First-principles data

crystal; system; functional; remark; absolute IR intensity A per cell (E-field perpendicular to the surface) [km/mol]
α-cristobalite SiO2(101) with a single-silanol density of 4.9 nm⁻²; band of the torsion of OH bonded to Hf (one mode per cell) at the reacting site before the step Hf-O-H* + ZnEt2 → Hf-O-ZnEt* + C2H6 (earlier: HfCl4 binds at O-H and loses Cl as HCl, then H2O replaces the grafted group's Cl with OH, releasing HCl (three times)), A_cell = 1.6 nm²; PBEsol; "not checked against measurements; less sure, as it couples to atoms that were held"; 13